compound; space group; theory; E_f [eV atom⁻¹]
Ba₂AuAs; Pmn2₁, no. 31; DFT-r2SCAN; -1.11
ordered In₀.₅Al₀.₅F₃; R-3, no. 148; DFT-PBE; -3.00